Simulation summary

1. h-BN, Be-on-B substitution next to an O-on-N substitution (Be_B–O_N), experimental lattice constants, q = 0: r²SCAN (remark: such values missed their lab check) mean initial-state N 1s binding energy shift of 2 atoms at 2.0 Å from the defect centre, relative to the pristine crystal -1.40 eV, mean initial-state N 1s binding energy shift of 2 atoms at 2.6 Å from the defect centre, relative to the pristine crystal 0.29 eV, mean initial-state N 1s binding energy shift of 2 atoms at 3.1 Å from the defect centre, relative to the pristine crystal 0.41 eV, initial-state N 1s BE shift vs. pristine bulk (one atom, 3.7 Å from defect center) -0.34 eV
2. beta-Si3N4 (P6_3/m), B-on-Si substitution next to a Ti-on-Si substitution (B_Si–Ti_Si), charge state -1: r²SCAN (remark: such values missed their lab check) initial-state N 1s BE shift vs. pristine bulk (one atom, 0.9 Å from defect center) -1.00 eV, initial-state N 1s BE shift vs. pristine bulk (one atom, 1.8 Å from defect center) -0.57 eV, nitrogen 1s initial-state chemical shift in binding energy, referenced to the perfect lattice and averaged over the 2 atoms in the lower-valued of 2 distinct sets lying 2.6 Å from the centre of the defect -0.95 eV, initial-state ΔEB(N 1s) w.r.t. perfect crystal (avg. of 2 atoms at r = 2.6 Å from defect center, higher-valued of 2 site types at this r) -0.84 eV, initial-state Si 2p BE shift vs. pristine bulk (one atom, 2.6 Å from defect center) -0.67 eV, initial-state N 1s BE shift vs. pristine bulk (one atom, 3.1 Å from defect center) -0.64 eV
3. 2H-AlN, Sc-on-Al substitution next to a N interstitial (Sc_Al–N_i), charge state -3: r²SCAN (remark: such values missed their lab check) initial-state N 1s BE shift vs. pristine bulk (one atom, 1.1 Å from defect center) -3.68 eV, initial-state N 1s BE shift vs. pristine bulk (one atom, 1.9 Å from defect center) -2.88 eV, initial-state N 1s BE shift vs. pristine bulk (one atom, 2.0 Å from defect center) -2.91 eV, initial-state N 1s BE shift vs. pristine bulk (one atom, 2.6 Å from defect center) -1.70 eV, N 1s binding energy shift from the defect-free crystal in the initial-state approximation, for one atom 2.9 Å from the defect centre (lower value of 2 site types at this distance) -1.57 eV, initial-state N 1s core-level shift (CLS, binding-energy scale) from pristine bulk for one atom in the shell 2.9 Å from the defect center, higher in value of the shell's 2 site classes -1.45 eV
4. alpha-GaN, In-on-Ga substitution next to a Ga interstitial (In_Ga–Ga_i), charge state +1: r²SCAN (remark: such values missed their lab check) initial-state N 1s BE shift vs. pristine bulk (one atom, 3.5 Å from defect center) 0.28 eV, initial-state N 1s BE shift vs. pristine bulk (one atom, 4.6 Å from defect center) -0.04 eV